Calculated properties

## CaYCuSi (F-43m)
HSE06 results
lowest q = 0 optical phonon frequency ν_opt (minus sign if imaginary): 97.59 cm⁻¹

## BaCa2La (P4/mmm)
r2SCAN results
lowest q = 0 optical phonon frequency ν_opt (minus sign if imaginary): 46.15 cm⁻¹

## Ta4W (R-3m)
EAM (force field) results
lowest q = 0 optical phonon frequency ν_opt (minus sign if imaginary): 113.2 cm⁻¹

## Fr6H2BrCl3 (Cm)
r2SCAN results
lowest q = 0 optical phonon frequency ν_opt (minus sign if imaginary): 20.41 cm⁻¹
relative permittivity εr (electronic contribution, averaged over directions): 2.621
orientationally averaged refractive index in the long-wavelength limit: 1.619

## SnGeSiO6 (P312), -4.5% biaxial strain in the (0001) plane, other dimensions held
SevenNet-l3i5 (machine-learned potential) results
lowest q = 0 optical phonon frequency ν_opt (minus sign if imaginary): 225.2 cm⁻¹

## Sr3CaO4 (Pm-3m), +0.5% [001] uniaxial strain
PBEsol results
lowest q = 0 optical phonon frequency ν_opt (minus sign if imaginary): 33.90 cm⁻¹

## strontium diphosphate (Sr2P2O7) (C2/m), +1.12% shear, axes [001] and [010]
r2SCAN results
lowest q = 0 optical phonon frequency ν_opt (minus sign if imaginary): 50.54 cm⁻¹
relative permittivity εr (electronic contribution, averaged over directions): 2.567
orientationally averaged refractive index in the long-wavelength limit: 1.602

## CsAgS (P4/nmm)
MACE-MPA-0 (machine-learned potential) results
lowest q = 0 optical phonon frequency ν_opt (minus sign if imaginary): 35.62 cm⁻¹

## Sn2SeS3 (R-3m), +2.4% biaxial strain in the (0001) plane
PBEsol results
lowest q = 0 optical phonon frequency ν_opt (minus sign if imaginary): 52.96 cm⁻¹

## Ca2Ga3Ge (Cm)
PBEsol results
lowest q = 0 optical phonon frequency ν_opt (minus sign if imaginary): 76.70 cm⁻¹
electron-phonon interaction constant lambda: 0.611
electron mean free path at 300 K: 4.339 nm

## CdB2PbO6 (R-3), +2.4% (10-10) biaxial strain
r2SCAN results
lowest q = 0 optical phonon frequency ν_opt (minus sign if imaginary): 109.2 cm⁻¹
relative permittivity εr (electronic contribution, averaged over directions): 4.156
orientationally averaged refractive index in the long-wavelength limit: 2.039

## Nb2IrPt5 (I4/mmm), -2% uniaxial strain along [100]
HSE06 results
lowest q = 0 optical phonon frequency ν_opt (minus sign if imaginary): 58.55 cm⁻¹

## ZrNi6Al (P4/mmm)
r2SCAN results
lowest q = 0 optical phonon frequency ν_opt (minus sign if imaginary): 142.1 cm⁻¹

## MnPdNi4 (F-43m)
PBEsol results
lowest q = 0 optical phonon frequency ν_opt (minus sign if imaginary): 75.99 cm⁻¹

## MnAlSi (Pnma)
PBEsol results
lowest q = 0 optical phonon frequency ν_opt (minus sign if imaginary): 166.9 cm⁻¹

## BaAgBSe3 (C2/m), 6 GPa
MACE-MPA-0 (machine-learned potential) results
lowest q = 0 optical phonon frequency ν_opt (minus sign if imaginary): 28.08 cm⁻¹

## BiAlF6 (R-3), 16 GPa
PET-MAD-S 1.6 (machine-learned potential) results
lowest q = 0 optical phonon frequency ν_opt (minus sign if imaginary): 66.97 cm⁻¹

## Al2TaC3 (P-3m1), +1% (10-10) biaxial strain
PBEsol results
lowest q = 0 optical phonon frequency ν_opt (minus sign if imaginary): 58.03 cm⁻¹

## Ag2CuSbTe4 (I-42m)
HSE06 results
lowest q = 0 optical phonon frequency ν_opt (minus sign if imaginary): 35.18 cm⁻¹

## RbScMnCl6 (P312)
HSE06 results
lowest q = 0 optical phonon frequency ν_opt (minus sign if imaginary): 54.79 cm⁻¹

## lithium zinc phosphide (LiZnP) (F-43m), -1% (111) biaxial strain
PBEsol results
lowest q = 0 optical phonon frequency ν_opt (minus sign if imaginary): 237.8 cm⁻¹

## double perovskite MgLa2GeO6, +1% [11-20] uniaxial strain
PBEsol results
remark: doubtful: the cells may differ in a second way, such as a distortion that only some of them made, so their differences needn't come from the stated change
lowest q = 0 optical phonon frequency ν_opt (minus sign if imaginary): 74.90 cm⁻¹

## In4GeS3 (I4/mmm), +2% [100] uniaxial strain
PBEsol results
lowest q = 0 optical phonon frequency ν_opt (minus sign if imaginary): 38.35 cm⁻¹

## Sr4SeTe3 (Cmmm)
SevenNet-l3i5 (machine-learned potential) results
lowest q = 0 optical phonon frequency ν_opt (minus sign if imaginary): 41.63 cm⁻¹